Simulation summary

According to HSE06@PBE, a slab model of the (110) surface of CdTe (~9 Å thick) has an IP of 5.72 eV.

At the HSE06 level, a two-dimensional structure of GeSb2Se2Te2 (remark: doubtful) shows an IP of 6.28 eV.